Simulation summary

Within ωB97M-V/SMD//B3LYP-D4, Si(OH)F2–OSiH3 + H3O⁺(aq) (Si–O acid hydrolysis, SiO2 cluster model) (no extra explicit H2O, [etchant] = 1 M, associative mechanism) (remark: this method missed its lab check; with so few waters the separated reactants lie too high, so the etchant seems too reactive) is found to have a ΔE_el(separated reactants → reactant complex) of -28.4 kJ/mol, an E_el(TS1) − E_el(separated reactants) for Si–O bond formation with H transfer of 51.3 kJ/mol, a ΔE_elec of the intermediate (adduct) vs. separated reactants of 13.1 kJ/mol, an E_elec(TS2, Si–O breaking and H transfer) − E_elec(separated reactants) of 51.8 kJ/mol and an electronic energy of the post-reactive complex measured from the reactants at infinite separation of 13.1 kJ/mol.
The S_{C}-O_{C} complex in 4H-silicon carbide (P63mc) (4H polytype, charge 0, C1 symmetry, atom: the defect's O, with 2 Si as neighbours) was studied in DFT (r2SCAN) (remark: the structure may be metastable in r2SCAN), where its ω_E (stiffest axis, all other atoms clamped) equals 897 cm-1, its second-highest vibrational wavenumber from the single-atom partial Hessian (all other atoms frozen) equals 407 cm-1 and its lowest vibrational wavenumber from the single-atom partial Hessian (all other atoms frozen) equals 270 cm-1.
Within PBEsol ΔSCF on r2SCAN+rVV10 geometries, a C atom (in C6H5CoO; bonded to H, 2 C and Co; one of 5 alike) of the adsorbed product of the step CoCp(CO)2 → Co(C5H5)(CO)* + CO* on clean Al(111) surface (areal coverage of 0.91 per square nanometer) (remark: its lab check passed, but had no case like this; the product may have lower forms; a charge-transfer final state, so the main line may lie higher) is found to have a C 1s binding energy (referenced to the Fermi level, calibrated to one measured line) of 285.01 eV.
Within LAK on r2SCAN geometries, a Zn atom (bonded to 4 O; 3.61 Å from the defect) at interstitial H (charge -1; as H on metal; nearest metals Zn at 1.6 Å, In at 2.2 Å, Zn at 2.6 Å, Ga at 2.7 Å and Ga at 3.1 Å) in non-crystalline In–Ga–Zn oxide with [In]:[Ga]:[Zn] = 1:3:6 (remark: such values missed their lab check; a learned potential made the glass; usually not the lowest form at this charge; includes a lasting rearrangement of the glass) is found to have a QCC C_Q for Zn-67 of 21.8 MHz.
An S atom (bonded to C and Si of the surface) of reacted atomic S (turned into CH3S (with CH3 from the slab, on Si)) on low-cristobalite SiO2 (101) facet carrying trimethylsilyloxy groups at 2.4/nm² and OH at 2.4/nm² (areal coverage of 0.61 per square nanometer) was studied in PBEsol ΔSCF on r2SCAN+rVV10 geometries (remark: not checked against measurements; one of several forms of this termination; other products may be lower), where its S 2p3/2 BE shift from S with 2 bonded H neighbors in H2S vapor equals -2.97 eV.
Si on Al's site next to Te on As's site in zinc-blende AlAs (F-43m) (in its lowest form at each charge) was studied in hybrid DFT (HSE06) (remark: the pair may not be bound; not checked against measurements), where its trap level E_t − E_v (2+/0) equals 1.29 eV, its pressure derivative of the (+2/0) level position above the valence-band maximum equals -3 meV/GPa and its linear pressure coefficient of E_CBM − ε(+2/0) equals -19 meV/GPa.
Within G0W0@ωB97X-D3(BJ)//ωB97X-D3(BJ), gaseous Cr(acac)2 (name: bis(acetylacetonato)chromium) (remark: not checked against measurements) is found to have a binding energy of occupied level 7, counted from the highest, with levels of like energy grouped of 9.7 eV, a binding energy of occupied level 8, counted from the highest, with levels of like energy grouped of 10.1 eV, a binding energy of occupied level 9, counted from the highest, with levels of like energy grouped of 10.7 eV, a binding energy of occupied level 10, counted from the highest, with levels of like energy grouped of 11.2 eV, a binding energy of occupied level 11, counted from the highest, with levels of like energy grouped of 11.6 eV and a binding energy of occupied level 12, counted from the highest, with levels of like energy grouped of 12.2 eV.
An O atom (bonded to 4 In; 2.94 Å from the defect) at an O vacancy (charge 0; the missing O was bonded to 3 In and 1 Ga; nearest metals In at 1.5 Å, Ga at 1.8 Å, In at 2.3 Å, In at 2.4 Å and Zn at 3.0 Å) in non-crystalline In–Ga–Zn oxide with [In]:[Ga]:[Zn] = 3:1:2 was studied in DFT (r2SCAN) (remark: not checked against measurements; a learned potential made the glass; it may ionize in a larger cell; with the core hole its sign may differ), where its ΔE_B(O 1s, initial state) with respect to the pristine-film O average equals 0.11 eV and its ΔE_B(O 1s, initial state) with respect to the same site in the defect-free cell equals 0.15 eV.
Within dielectric-dependent range-separated hybrid r2SCAN, OH on Se's site in free-standing monolayer GeSe (puckered) is found to have an equilibrium charge state at midgap of -1 e, a q_max (stable charge states) of 1 e and a lower limit of the stable charge-state range of -1 e.
polar orthorhombic (Pca21) HfO2 with Sc on 12.5% of the cation sites and W on 6.25% of the cation sites (stress-free, one quasi-random Hf26Sc4W2O64 cell, lowest unconstrained path found for polarization reversal in 32 formula units) was studied in DFT (LDA) (remark: not checked against measurements), where its polarization reversal barrier equals 43.7 meV per formula unit.
A Zn atom (bonded to 5 O at 1.97 to 2.22 Å) in amorphous Ga-Zn-O with Ga:Zn = 1:1 (defect-free, melt-quenched sample 4) was studied in r2SCAN with semicore states (remark: such values missed their lab check; a learned potential made the glass), where its QCC C_Q for Zn-67 equals -15.0 MHz.
tungsten carbide (P-6m2) (structure type WC, [0001] tensile test with a constant 2 GPa equal triaxial tensile prestress, otherwise relaxed, stress and strain zeroed after prestressing) was studied in RPBE (remark: not checked against measurements; in r2SCAN an instability sets in before the peak), where its ideal tensile strength (first maximum of the true stress) equals 99.0 GPa and its engineering tensile strain at peak stress equals 27.5 %.
Within RPBE//rev-vdW-DF2, CH3C(CH)C(CH)CH3 adsorbed on Al/Ru-terminated RuAl(110) (remark: the same calculation in rev-vdW-DF2 missed its lab check) is found to have a formation energy ΔE_f with respect to gaseous CH4 and H2 of 6.60 eV.
The ligand transfer F* + Ga(NMe2)3 → NMe2* + GaF(NMe2)2, which hands NMe2 to a top Al atom (originally bonded to 6 F) on α-AlF3(01-12) at its sixfold-coordinated site (cell area 1.92 nm²) was studied in r2SCAN+rVV10, where its zero-point correction to the adsorption energy before reaction equals 0.11 eV and its zero-point energy correction to the reaction energy, from separated reactants to separated products equals 0.05 eV.
Within r2SCAN on r2SCAN+rVV10 geometries, an O atom (bonded to C and Sn, and to 2 Cu of the surface) of intact adsorbed Sn(OMe)4 on bare Cu(111) (coverage 1.14 per nm²) (remark: partly dissociated, with a bond stretched by over 18%) is found to have a ground-state Bader charge of O of -1.17 e, a Q_Bader of O (final state, incl. core-hole charge) of -0.75 e and an adsorbate's uptake of Bader electrons in response to core ionisation (overstates the charge transfer) of 0.58.
An O atom (bonded to 1 In and 3 Zn; to 2 In and 2 Zn without the defect; 1.99 Å from the defect) at an O vacancy holding one H (charge -1; as H on metal; the missing O was bonded to 1 In and 2 Zn; nearest metals Zn at 1.7 Å, Zn at 1.9 Å, In at 2.1 Å, Zn at 3.3 Å and Zn at 3.5 Å) in amorphous In-Zn oxide (In:Zn = 1:1) was studied in DFT (r2SCAN) (remark: not checked against measurements; a learned potential made the glass; it may ionize in a larger cell; metals trap two of the electrons, and in HSE06 such forms are almost never as stable as charge +1; without the cell's charged background, about 0.2 eV higher per unit of positive charge; with the core hole its sign may differ), where its ΔE_B(O 1s, initial state) with respect to the pristine-film O average equals -0.01 eV and its ΔE_B(O 1s, initial state) with respect to the same site in the defect-free cell equals -0.07 eV.